{"formula": "wurtzite ZnS", "case": "P(S), 1 in 18", "xc": "PBE", "unit-cell edge length a [Å]": 3.837, "cell length c [Å]": 6.328, "⟨dNN⟩ (dopant site, 4-fold coordination) [Å]": 2.324, "per-atom volume change ΔV/V0 [%]": 0.122}
{"formula": "ZrN", "sg": "No. 139", "case": "C(N), under -3% of biaxial strain in the (001) plane, 6.25% C", "xc": "PBE", "unit-cell edge length a [Å]": 3.153, "cell length c [Å]": 4.664, "⟨dNN⟩ (dopant site, 6-fold coordination) [Å]": 2.251, "per-atom volume change ΔV/V0 [%]": 0.152}
{"formula": "PtHfSeSTe2", "case": "nanosheet", "xc": "PBE", "unit-cell edge length a [Å]": 3.809, "b-axis length [Å]": 6.345, "⟨dNN⟩ [Å]": 2.586, "thickness d from the bottommost to the topmost atom [Å]": 3.460, "average distance from S to its 3 nearest neighbors [Å]": 2.521, "average distance from Se to its 3 nearest neighbors [Å]": 2.630}
{"formula": "CdS", "sg": "No. 44", "case": "Mn(Cd), under -1% of biaxial strain in the (110) plane, 1 in 16", "xc": "PBEsol", "unit-cell edge length a [Å]": 4.083, "b-axis length [Å]": 4.113, "cell length c [Å]": 5.775, "⟨dNN⟩ (dopant site, 4-fold coordination) [Å]": 2.380, "per-atom volume change ΔV/V0 [%]": -0.755}
{"formula": "VCoTe4", "sg": "No. 187", "case": "Mo(V), 1 in 4", "xc": "rev-vdW-DF2", "unit-cell edge length a [Å]": 3.599, "cell length c [Å]": 12.87, "⟨dNN⟩ (dopant site, 6-fold coordination) [Å]": 2.728, "per-atom volume change ΔV/V0 [%]": -0.501}
{"formula": "LaN3O6", "sg": "No. 160", "case": "Hf(La), 1 in 5", "xc": "PBEsol", "unit-cell edge length a [Å]": 10.18, "cell length c [Å]": 4.149, "⟨dNN⟩ (dopant site, 9-fold coordination) [Å]": 2.287, "per-atom volume change ΔV/V0 [%]": -5.538}
{"formula": "Nb2Ta3C5", "sg": "No. 166", "xc": "PBEsol", "unit-cell edge length a [Å]": 3.141, "cell length c [Å]": 38.54}
{"formula": "cubic Laves phase Al2Ca", "experiment": "a = 8.02 Å (C15 Laves)", "xc": "PBE", "unit-cell edge length a [Å]": 8.011}